First-principles data

crystal; space group; functional; ΔHf [eV per atom]
Rb2SiI6; P4/mnc; r²SCAN+rVV10; -0.9
LaFeAs2; P21/m; r²SCAN; -0.9
Zr6Fe14Co8Zn; F-43m; r²SCAN; -0.1
Co2(PO4)(OH); Cc; r²SCAN; -1.6